DFT results

Task: estimate the derived from the RPA on the volume (on r2SCAN's orbitals) result for orthorhombic magnesium silicon nitride (Pna2$_1$).
Answer: density calculated in the random-phase approximation 3.138 g/cc
Measurements on it find a density of 3.12 g/cm³ (X-ray density, X-ray powder diffraction).

Q: What does r²SCAN give for the (0001) face of Ti$_2$Ge (P$\bar{6}$2m)?
A: The surface energy σ is 2.0 J/m².

Q: What does r2SCAN+rVV10 give for the (1 0 0) face of BaAs$_2$P (C2/m)?
A: The surface energy σ is 0.6 J/m².

Q: What does r2SCAN+U+rVV10 give for LiVH$_2$P$_2$O$_8$ (P2$_1$2$_1$2) (remark: the magnetic order is undecided)?
A: The max. atomic moment is 1.55 Bohr magnetons, the net magnetization is 0.17 T and the FM stabilisation energy against the most favourable competing order is 0.0 meV per magnetic atom.